Within r2SCAN on HSE06 geometries, a N-site vacancy complexed with a Ti substitutional on Si in beta-Si$_{3}$N$_{4}$ (charge 0, spin 1/2, on the N site with 3 Si at a mean 1.73 Å, about Cs symmetry, nucleus: Ti with 4 N at 1.91 to 2.75 Å, part of the defect and with the most spin) (remark: transition-metal guests' couplings missed their lab check; the orbital term is left out, and may be large; in a test radical the isotropic part was over 25% off the all-electron value) is found to have a ⁴⁷Ti anisotropic hyperfine coupling b (A∥ = a + 2b) of -7.77 MHz.